r2SCAN run on Cs2NiBr5 [P4/mmm] finished: formation energy = -1.4 eV/atom
PET-OMat-S (machine-learned potential) run on Nb6Au7 [No. 166] finished: volume = 18 Å³/atom